crystal, system, theory, remark, incremental reaction energy per molecule from 0 to 0.9 molecules per nm² [eV], incremental reaction energy per molecule from 0.9 to 1.8 molecules per nm² [eV], incremental reaction energy per molecule from 1.8 to 2.7 molecules per nm² [eV], incremental reaction energy per molecule from 2.7 to 3.6 molecules per nm² [eV], incremental reaction energy per molecule from 3.6 to 4.5 molecules per nm² [eV]
amorphous Al2O3 with 7.2 OH per 100 Å² of surface, "inhibitor layer of benzotriazole (bound by benzotriazole + OH* → C6H4N3* + H2O), A = 1.11 nm² per cell", ωB97M-V//r2SCAN+rVV10, r2SCAN+rVV10 missed its lab check on layers' densities and losses; one patch of a glass that a learned potential made; the slab has a lower form, -0.70, -0.43, -0.74, -0.28, 0.62